Calculated properties

Compound	Space group	Case	Method	Remark	Result
PdSeS	P21/c	neutral interstitial hydrogen (H_{i}), 24-atom supercell, referenced to the pure elements	optB88-vdW	doubtful: it includes the strain energy of another functional's geometry	formation energy E_f 0.6 eV
AlN	Fm-3m	(001) surface, 6.1 Å film	DFT-PBE	doubtful: it includes the strain energy of another functional's geometry	surface formation energy 1.2 J m-2
Ta2NbC3	P-6m2	neutral niobium monovacancy (V_{Nb}), simulation box of 36 atoms	DFT-r2SCAN	-	average outward relaxation of the first-neighbor shell around the defect 0.062 Å; largest host-atom relaxation distance 0.109 Å
Bi3Te2Se	P3m1	neutral bismuth monovacancy (V_{Bi}) (site 4 of 6), 36-atom supercell, referenced to the pure elements	r2SCAN+D4	doubtful: it includes the strain energy of another functional's geometry	formation energy E_f 2.1 eV
TlInI2	-	sheet	DFT-PBE	-	ΔE_mix vs. isostructural 2D InI and 2D TlI 0.786 meV/atom
Zn2AsBr	R3m	-	PBE+D3	doubtful: it includes the strain energy of another functional's geometry	formation energy per atom -0.4 eV per atom
NaSn5	P-421m	tungsten incorporated on the sodium sublattice (W_{Na}), on 1 of 4 sublattice sites	DFT-r2SCAN	-	D(E) averaged from about 0.4 eV below to about 0.4 eV above EF 0.360 states/eV per atom
RuIrNiCu	Pmm2	(110) facet, thickness t = 4.4 Å	DFT-PBE	-	mean nearest-neighbour (NN) spacing 2.530 Å; geometric slab thickness excluding atomic radii 2.334 Å; minimum nearest-neighbour distance 2.491 Å
RuPt	P-6m2	(11-20) facet, thickness t = 9.6 Å	LDA (VWN)	doubtful	D(E) averaged from about 0.2 eV below to about 0.2 eV above EF 1.541 states/eV per atom
HfTa2Ge2Si4	C222	(001) facet, thickness t = 20.1 Å	optB86b-vdW	-	work function Φ 4.4 eV
SiGe	P-3m1	neutral Si vacancy (next to 3 Ge and 1 Si), under -1.2% of biaxial strain in the (0001) plane, 32-atom cell	DFT-PBEsol	doubtful	total magnetization of the cell 0.102 Bohr magnetons; maximum site-projected spin moment 0.014 Bohr magnetons
HfTiGe2	Amm2	-	DFT (LDA)	-	formation energy per atom -0.5 eV per atom
indium sulfide	R-3c	(0001) facet, thickness t = 8.9 Å	PBE0@PBE	-	ionization potential (IP) 7.9 eV
Nb2W2S5Te3	Cm	-	r2SCAN+D3(BJ)	doubtful: it includes the strain energy of another functional's geometry	formation energy referenced to the Cm phases of W4S5Te3 and Nb4S5Te3 11.97 meV/atom
MoReS4	Pmmn	sheet, 2 layers	rev-vdW-DF2	-	energy of cleavage 0.5 J m-2
LaCI	C2/m	sheet, 1L nanosheet	PBE+D3(BJ)	-	energy of cleavage 0.3 J m-2